Zn impurity in niobium silicide NbSi$_{2}$ (space group No. 180) (element-rich limits at μ$_{i}$ = μ$_{i}$(pure element) or where a vacancy formation energy reaches zero, other compounds neglected) was studied in PBEsol on r2SCAN geometries (remark: not checked against measurements), where its activation energy for interstitial diffusion at equilibrium under Nb-rich conditions, referenced to the most stable site equals 4.06 eV and its activation energy for interstitial diffusion at equilibrium under Si-rich conditions, referenced to the most stable site equals 3.07 eV.